{"formula": "surface reaction TiCpCl3(ads) + AlH2(ads) → TiCpCl2(ads) + AlH2Cl(ads) on Al-terminated Al3Ti(110)", "xc": "harmonic transition-state theory on r2SCAN+rVV10//rev-vdW-DF2", "remark": "the same calculation in rev-vdW-DF2 missed its lab check on barriers; may include the slab's own magnetism; only an estimate, as no saddle converged", "log10 of the forward rate constant in s⁻¹ (200 °C, per site at unit coverages)": 7.7, "log10 of the forward rate constant in s⁻¹ (300 °C, per site at unit coverages)": 8.3, "log10 of the forward rate constant in s⁻¹ (400 °C, per site at unit coverages)": 8.7, "log10 of the backward rate constant in s⁻¹ (300 °C, per site at unit coverages)": -1.2}
{"formula": "Al8CaCu4", "sg": "I4/mmm", "case": "r2SCAN-relaxed structure", "xc": "r2SCAN + Boltzmann transport with a constant mean free path", "remark": "not checked against measurements", "transverse orbital magnetoresistance Δρ/ρ (averaged over three axes, with field times mean free path at 100 T nm) [%]": 3.6, "transverse orbital magnetoresistance Δρ/ρ (averaged over three axes, with field times mean free path at 1000 T nm) [%]": 87, "longitudinal orbital magnetoresistance Δρ/ρ (averaged over three axes, with field times mean free path at 100 T nm) [%]": 1.3, "longitudinal orbital magnetoresistance Δρ/ρ (averaged over three axes, with field times mean free path at 1000 T nm) [%]": 17}
{"formula": "monoclinic HfO2", "case": "Be-on-Hf substitution, total magnetic moment 1 μB for q = -1 and 0 μB for q = -2", "xc": "r²SCAN", "remark": "it has rearranged away from the named sites; one charge is never the lowest (negative U); such energies were too low in their lab check", "vertical emission energy if radiative (electron capture at charge -1) [eV]": 3.08}
{"formula": "Hf0.5Zr0.5O2 (Pbcn, SG 60) with titanium at 6.25% of cation sites", "case": "ε_xx = ε_yy = -1% referred to the polar phase's (001) plane, this phase's own lowest-energy orientation, one SQS realization, Hf15Zr15Ti2O64", "xc": "r²SCAN", "remark": "not checked against measurements", "energy relative to the polar Pca21 film [meV per formula unit]": 19.7}
{"formula": "wet chemical oxidation of the Ge-Si bond in SiGe (cluster model GeF3-SiH3) by aqueous H2O2", "case": "3 additional explicit waters, etchant concentration 1 mol L⁻¹, via a stepwise oxidation mechanism, not the lowest route located", "xc": "LC-ωPBE-D3(BJ)/SMD//B3LYP-D4", "remark": "this method missed its lab check; rough, as a constrained structure stands in for a saddle; ωB97M-V's barriers for Ge and SiGe are far above those from measured etch rates", "Gibbs energy barrier at 25 °C (largest rise from the reactants or any minimum reached first) [kJ/mol]": 91.1}
{"formula": "Si–O bond cleavage in Si(OSiH3)2(OH)-OH (a cluster model of SiO2) by HF in aqueous solution", "case": "associative attack at 1 molar etchant, with 3 more water molecules included explicitly", "xc": "PBE0-D3(BJ)/SMD//B3LYP-D4", "remark": "this method missed its lab check", "Gibbs energy of the product complex relative to the separated reactants (25 °C) [kJ/mol]": 3.0}
{"formula": "gas-phase reaction Cu(iPr-amd)2 + H2O → Cu(OH)(iPr-amd) + HiPr-amd", "case": "iPr-amd: N,N'-diisopropylacetamidinato", "xc": "r2SCAN-D4//ωB97M-V", "remark": "not checked against measurements; the saddle lies below the separated products; the reactants first form a complex; the barrier from the reactants' complex may be much higher", "activation enthalpy at 298 K (one step, from separated reactants) [kJ/mol]": -49.6}
{"formula": "the reaction Al(CH3)2F* → Al(CH3)2* + F* on Mo(110)", "xc": "harmonic transition-state theory on RPBE//rev-vdW-DF2", "log10 of the backward rate constant in s⁻¹ (300 °C, per site at unit coverages)": 11.2, "log10 of the reaction probability per collision from the gas (300 °C)": -2.8}
{"formula": "β-Si3N4", "sg": "P63/m", "case": "vacancy of N next to interstitial H, charge -3, spin 1/2, on the N site with 3 Si at a mean 1.74 Å, about Cs symmetry, nucleus: Si with 1 H at 1.57 Å, 3 N at 1.96 to 2.06 Å and 2 Si at 2.38 Å, with the most spin", "xc": "r2SCAN on HSE06 geometries", "remark": "the isotropic part lacks core polarization", "isotropic ²⁹Si hyperfine coupling a [MHz]": -803, "axial ²⁹Si hyperfine coupling b (A∥ = a + 2b) [MHz]": -8.39}
{"formula": "acetylacetone (enol) adsorbed on dried amorphous SiO2, with strained, exposed Si and 1.4 free OH per nm²", "case": "coverage 0.69 per nm², reacted: split into C5H7O2 (on Si) and H (on O), 1 O-H bond opened", "xc": "HSE06-D3//r2SCAN+rVV10", "remark": "the same calculation in r2SCAN+rVV10 missed its lab check; one small patch, and a learned potential made the glass; the surface is metastable, as it has a lower form; other products may be lower", "reactive adsorption energy from the gas (negative if exothermic) [eV]": -2.66}
{"formula": "amorphous InGaZnO4", "case": "O atom (bonded to 3 In and 1 Ga; 2.58 Å from the defect) at an O vacancy (charge +2; the missing O was bonded to 3 In and 1 Zn; nearest metals In at 2.2 Å, Zn at 2.3 Å, In at 2.4 Å, In at 2.6 Å and Ga at 3.1 Å)", "xc": "r²SCAN", "remark": "such values missed their lab check; a learned potential made the glass", "quadrupole coupling C_Q of ¹⁷O [MHz]": -0.77, "field-gradient asymmetry η": 0.79}
{"formula": "the gas-phase addition Nb((CH3)3CN)(N(CH3)2)3 + NH3 → Nb((CH3)3CNH)(N(CH3)2)3(NH2)", "xc": "ωB97M-V//ωB97X-D3(BJ)", "remark": "not checked against measurements", "reaction enthalpy at 298 K [kJ/mol]": -15.0, "Gibbs energy of reaction at 100 °C and 1 bar [kJ/mol]": 44.1, "Gibbs energy of reaction at 200 °C and 1 bar [kJ/mol]": 59.3, "Gibbs energy of reaction at 300 °C and 1 bar [kJ/mol]": 74.2, "Gibbs energy of reaction at 400 °C and 1 bar [kJ/mol]": 88.7}
{"formula": "polar orthorhombic (Pca21) Hf0.5Zr0.5O2 with Gd on 3.12% of the cation sites, Sc on 3.12% of the cation sites and compensating vacancies on 1.56% of the O sites", "case": "stress-free, one quasi-random Hf15Zr15GdScO63 cell, lowest unconstrained path found for polarization reversal in 32 formula units", "xc": "LDA", "remark": "not checked against measurements", "switching barrier [meV per formula unit]": 31.2}
{"formula": "the reaction Ni(Me-amd)* → Ni* + Me-amd* on Si-terminated NiSi2(111)", "case": "Me-amd: N,N'-dimethylacetamidinate", "xc": "r2SCAN+rVV10//rev-vdW-DF2", "remark": "this method puts whole depositions too far uphill", "reaction energy (each species adsorbed separately) [eV]": 0.39}
{"formula": "Ge", "sg": "Fd-3m", "case": "Ge recoil, struck atom bonded to 4 Ge, 27.1 eV transferred, single event, 144 atoms per cell, 0 K, initial momentum along [0.69 1 -0.38], 54° off the direction to a bonded atom, Ge lying 4.5 Å downrange at a lateral offset of 1.3 Å", "xc": "r2SCAN molecular dynamics", "kinetic energy of the struck atom (at 669.98 fs) [eV]": 0.21}
{"formula": "AlMe2Cl adsorbed on bare monoclinic ZrO2(001)", "case": "molecular adsorbate, areal density 0.93 nm⁻²", "xc": "ωB97M-V//r2SCAN+rVV10", "remark": "not checked against measurements; the surface is metastable, as it has a lower form; at best metastable, as a reacted form is lower in r2SCAN+rVV10; a bond of the surface opens", "adsorption energy (against half a free [AlMe2Cl]2 molecule) [eV]": -2.63}
{"formula": "gaseous TeMe(SiH3)⁺", "case": "doublet, cation of: methyl(silyl)tellurium", "xc": "ωB97X-D3(BJ)", "Te-C distance [Å]": 2.114, "Te-Si distance [Å]": 2.547, "C-Te-Si angle [degrees]": 95}
{"formula": "single Zn-for-Mo substitution 4.6 Å deep in the Si-terminated (10-11) slab of hexagonal MoSi2", "xc": "RPBE on rescaled rev-vdW-DF2 geometries", "remark": "the same calculation in rev-vdW-DF2 missed its lab check on pure metals", "substitution energy (Zn taken from solid Zn, Mo returned to solid Mo) [eV]": 3.33}
{"formula": "gas-phase dissociation SiF3(SMe) → SiF2(SMe) + F", "xc": "PBE0-D3(BJ)//ωB97X-D3(BJ)", "remark": "not checked against measurements", "bond dissociation energy at 0 K [eV]": 6.58}
{"formula": "homoepitaxial Cu adatom at a close-packed step of Cu(100), W solute atoms sitting in every other site of the step edge", "xc": "transition-state theory on r2SCAN+rVV10 with PBEsol's prefactor", "remark": "this method missed its lab check on barriers; the added element's arrangement is assumed", "rate per path of descending the step by a hop (25 °C) [s⁻¹]": 34, "rate per path of descending the step by a hop (100 °C) [s⁻¹]": 5600, "rate per path of descending the step by a hop (250 °C) [s⁻¹]": 1.9e+06, "rate per path of descending the step by a hop (400 °C) [s⁻¹]": 4.7e+07}
{"formula": "gas-phase reaction Si(OCH3)3(CH2CH2CH3) + Si(OH)(OSiH3)3 → Si(OCH3)2(CH2CH2CH3)(OSi(OSiH3)3) + CH3OH", "case": "second reactant: a molecular model of a lone silanol; surface modeled: silica", "xc": "transition-state theory with Eckart tunneling on ωB97M-V//ωB97X-D3(BJ)", "remark": "not checked against measurements", "log10 of the reaction probability per collision (100 °C, high-pressure limit)": -17.0, "log10 of the reaction probability per collision (200 °C, high-pressure limit)": -15.4, "log10 of the reaction probability per collision (300 °C, high-pressure limit)": -14.3, "log10 of the reaction probability per collision (400 °C, high-pressure limit)": -13.5}
{"formula": "Sc incorporated at one Si lattice site in the surface plane of NiSi(111) with mixed Ni–Si termination", "case": "lattice parameters b < a < c", "xc": "RPBE on rescaled rev-vdW-DF2 geometries", "remark": "the same calculation in rev-vdW-DF2 missed its lab check on pure metals", "substitution energy (Sc taken from solid Sc, Si returned to solid Si) [eV]": -0.88, "segregation energy (from the like site 4.9 Å deep, negative if this site is favored) [eV]": -0.98}
{"formula": "aqueous cleavage of the Si-O bond of Si(OH)3-OCH3 (a cluster model of deposited SiO2) by F⁻", "case": "associative attack at 1 molar etchant, with 3 more water molecules included explicitly", "xc": "ωB97M-V/C-PCM//B3LYP-D4", "remark": "this method missed its lab check", "Gibbs energy of the reactant complex relative to the separated reactants (25 °C) [kJ/mol]": 3.3, "Gibbs energy of the first transition state relative to the separated reactants (Si-F forms, 25 °C) [kJ/mol]": 36.2, "Gibbs energy of the intermediate relative to the separated reactants (adduct, 25 °C) [kJ/mol]": 20.5, "Gibbs energy of the second transition state relative to the separated reactants (Si-O breaks and 2 H transfers, 25 °C) [kJ/mol]": 62.9, "Gibbs energy of the product complex relative to the separated reactants (25 °C) [kJ/mol]": 20.6}
{"formula": "amorphous In-Zn mixed oxide with a molar In-to-Zn ratio of 2:1", "case": "O atom (bonded to 3 In; to 4 In without the defect; 3.70 Å from the defect) at an O vacancy (charge +2; the missing O was bonded to 4 In; nearest metals In at 2.0 Å, In at 2.1 Å, In at 2.3 Å, In at 2.6 Å and In at 3.4 Å)", "xc": "r²SCAN", "remark": "not checked against measurements; a learned potential made the glass; without the cell's charged background, about 0.2 eV higher per unit of positive charge; with the core hole its sign may differ", "initial-state O 1s binding-energy shift (relative to its element's mean in the defect-free film) [eV]": 0.20, "initial-state O 1s binding-energy shift (relative to the same atom without the defect) [eV]": -0.46}